Computed values

DFT (r2SCAN) predicts that hexagonal Ca-La-Cu compound Ca2LaCu6 (P6/mmm) has an ε″ (interband, 0.5 eV) of 86, an ε″ (interband, 0.75 eV) of 35, an ε″ (interband, 1 eV) of 23, an ε″ (interband, 1.25 eV) of 21, an ε″ (interband, 1.5 eV) of 19 and an ε″ (interband, 2 eV) of 9.3.
DFT (r2SCAN) predicts that tetragonal magnesium rhodium gold boride (Mg2Rh5AuB2) (P4/mbm) has an ε″ (interband, 0.5 eV) of 38, an ε″ (interband, 0.75 eV) of 28, an ε″ (interband, 1 eV) of 28, an ε″ (interband, 1.25 eV) of 27, an ε″ (interband, 1.5 eV) of 27 and an ε″ (interband, 2 eV) of 21.